rev-vdW-DF2 gives Ba5OS4 [No. 79] an enthalpy of formation of -2.3 eV atom⁻¹.

r2SCAN gives InSbTe3 [No. 160] a r2SCAN electron-phonon coupling constant λ at a doping of 0.05 electrons per atom of 0.59, an Allen-Dynes logarithmic average frequency ω_ln for n-type doping of 0.05 carriers per atom, calculated with r2SCAN of 7.4 meV, a r2SCAN superconducting transition temperature from anisotropic theory with 0.05 added electrons per atom of 1.7 K and a r2SCAN superconducting transition temperature at a doping of 0.05 electrons per atom of 1.8 K.

r²SCAN+U predicts that ScV2O6 [Cm] has a volumetric mass density of 3.99 g/cm3 and a formation energy ΔE_cp relative to the most competing phases of 54 meV per atom.

r²SCAN+U predicts that BiCu7O12 [Im-3] has a volume of 10 Å³/atom.

r2SCAN gives scandium iron cobalt boride (Sc2FeCo5B2) [No. 127] a shear modulus G of 124 GPa and an elastic modulus of 306 GPa.

r2SCAN predicts that lead tungsten oxide (Pb2WO5) [No. 12] has a volume of 18 Å³/atom.

r2SCAN gives barium ruthenium oxide (Ba4RuO6) [No. 167] a maximum local magnetic moment of 1.18 Bohr magnetons, a μ_0M_s of 0.00 T and an energy change from FM to the most stable non-FM ordering of -3 meV per magnetic atom.

HSE06 predicts that PtGeS [No. 29] has a calculated E_g^dir of 2.00 eV, a calculated E_g^SOC of 1.45 eV, a volumetric mass density of 9.83 g/cm3 and a formation energy ΔE_cp relative to the most competing phases of -172 meV per atom.